DFT results

Calculations on C7H6ClNS (space group P-1) with r2SCAN+rVV10 yield an avg. Bader vol. (C) of 10.0 Å³, an avg. Bader vol. (H) of 5.1 Å³, an avg. Bader vol. (N) of 16.0 Å³, an avg. Bader vol. (S) of 30.4 Å³ and an avg. Bader vol. (Cl) of 29.4 Å³.
With r²SCAN, we obtain for Ga3Rh4La2 (space group Cmce, orthorhombic) an avg. Bader vol. (La) of 20.2 Å³, an avg. Bader vol. (Rh) of 19.8 Å³ and an avg. Bader vol. (Ga) of 14.6 Å³.
Calculations on CdCs6Br8 (space group Fm-3m, cubic) with r2SCAN+rVV10 yield an avg. Bader vol. (Cs) of 39.9 Å³, an avg. Bader vol. (Cd) of 17.7 Å³ and an avg. Bader vol. (Br) of 44.2 Å³.
With r²SCAN, we obtain for Al3ZnCu4 (space group Pmma, orthorhombic) an avg. Bader vol. (Cu) of 15.8 Å³, an avg. Bader vol. (Zn) of 13.2 Å³ and an avg. Bader vol. (Al) of 8.7 Å³.
With r²SCAN, we obtain for Ga3Cu8Ca3 (space group C2/m, monoclinic) an avg. Bader vol. (Ca) of 13.1 Å³, an avg. Bader vol. (Cu) of 16.8 Å³ and an avg. Bader vol. (Ga) of 18.9 Å³.
Calculations on Au3Sr2Ge (space group Pmm2, orthorhombic) with r²SCAN yield an avg. Bader vol. (Sr) of 18.7 Å³, an avg. Bader vol. (Au) of 29.3 Å³ and an avg. Bader vol. (Ge) of 24.7 Å³.
Calculations on ScTlLiCl5 (space group C2/c, monoclinic) with r2SCAN+rVV10 yield an avg. Bader vol. (Li) of 3.7 Å³, an avg. Bader vol. (Tl) of 31.6 Å³, an avg. Bader vol. (Sc) of 9.6 Å³ and an avg. Bader vol. (Cl) of 32.6 Å³.
Calculations on InAg5Ba6 (space group Immm, orthorhombic) with r²SCAN yield an avg. Bader vol. (Ba) of 30.5 Å³, an avg. Bader vol. (Ag) of 38.4 Å³ and an avg. Bader vol. (In) of 43.7 Å³.